Computed values

Q: What does DFT-PBE give for a TiTaWMo(010) slab in No. 35 (4.5 Å thick film) (remark: doubtful: it includes the strain energy of another functional's geometry)?
A: The surface energy is 2.62 J m⁻².

Task: estimate the DFT-HSE06 result for Cs2PdI6 in No. 225.
Answer: calculated maximum gap around the Fermi energy 0.383 eV and calculated energy gap between occupied and unoccupied states 0.383 eV

Q: What does DFT (LDA) give for BaSr3S4 in No. 221?
A: The average electron effective mass is 0.42 m₀.

Q: What does PET-OMat-S (machine-learned potential) give for the (11-20) surface of MoRh in P-6m2 (4.1 Å film)?
A: The surface energy is 2.43 J m⁻².

Q: What does DFT-PBEsol give for Sc2Ga2SiO8 in No. 12?
A: The average electron effective mass is 0.57 m₀.

Task: estimate the DFT-PBEsol result for the neutral nitrogen self-interstitial in osbornite (TiN) (32 atoms/cell).
Answer: maximum atomic displacement in the host lattice 0.643 Å

Q: What does DFT-r2SCAN give for neutral copper in an interstitial position in In3GaAs2Sb2 in No. 6 (32-atom cell, μ_i = μ_i(pure element)) (remark: doubtful: it includes the strain energy of another functional's geometry)?
A: The E_form is 0.60 eV.

Task: estimate the DFT-r2SCAN result for Hf4ZrN5 in I4/mmm.
Answer: formation energy -1.99 eV per atom

Task: estimate the DFT-r2SCAN result for a Zr2TiNbN4(010) slab in No. 12 (4.7 Å thick film).
Answer: vacuum work function 3.12 eV

Q: What does MACE-MPA-0 (machine-learned potential) give for Al6Sb2PAs3 in No. 8?
A: The G_Hill is 32.01 GPa, the VRH-averaged elastic modulus E is 83.36 GPa, the maximum zone-centre vibrational frequency of the computational cell is 387.7 cm^-1 and the formation energy referenced to the R3m phases of Al2PAs and Al2SbAs is 1.361 meV atom⁻¹.

Q: What does SCAN give for Nb8C3N3 in No. 21?
A: The DOS within ~0.4 eV of E_F is 0.418 states/eV per atom.

Q: What does PBE+D3(BJ) give for a (001)-oriented surface of bridgmanite (MgSiO3) in No. 62 (9.5 Å thick film) (remark: doubtful: it includes the strain energy of another functional's geometry)?
A: The surface energy is 1.74 J m⁻².

Q: What does DFT-PBEsol give for a neutral H interstitial in Hf3Si3N8 in R3 (28-atom cell)?
A: The maximum atomic displacement in the host lattice is 0.295 Å.

Q: What does DFT-PBEsol give for HfTaC2 in No. 123?
A: The DOS within ~0.4 eV of E_F is 0.241 states/eV per atom.

Task: estimate the PBE+D3(BJ) result for a neutral tin antisite on the sulfur site (site 3 of 3) in Hf2SnS6 in No. 164 (36-atom cell, μ_i = μ_i(pure element)) (remark: doubtful).
Answer: E_form 3.87 eV

Q: What does DFT-PBEsol give for MnFe2Pd4Ni5 in No. 25?
A: The DOS within ~0.4 eV of E_F is 0.830 states/eV per atom, the spin polarization near the Fermi level is -41.64 % and the largest atomic spin magnetic moment is 3.436 Bohr magnetons.